Crystal, Symmetry, Method, Remark, Result
KCl3, P4/mmm, DFT (r2SCAN), -, cell volume per atom 37.0 Å3/atom
Cs3AgSn4, Ama2, DFT-PBE, -, mass density 4.28 g cm⁻³; formation energy with respect to competing phases 54 meV atom⁻¹; cohesive energy per atom 2.42 eV atom⁻¹
Ta2MnCo3Ir2, Fmmm, DFT (r2SCAN), -, magnetic moment 0.68 Bohr magnetons per atom
RbNiFeF6, P-6m2, DFT (r2SCAN), -, magnetic moment 0.00 Bohr magnetons per atom
Ir2SbAsTe2, P21, DFT (r2SCAN), -, cell volume per atom 21.2 Å3/atom
ScNi2B2, I4/mmm, DFT (r2SCAN), the magnetic order is undecided, largest atom-resolved magnetic moment 0.12 Bohr magnetons; magnetisation μ_0M 0.07 T; spin polarization ratio at the Fermi energy (absolute value) 13 %; energy gain of the FM state over the most stable alternative spin configuration 1.2 meV per magnetic atom
Ra2WMoO6, I4/mmm, r²SCAN+U, -, computed band-gap energy 1.17 eV
Tl6InAs3, P21/m, r²SCAN+rVV10, -, B_0 26 GPa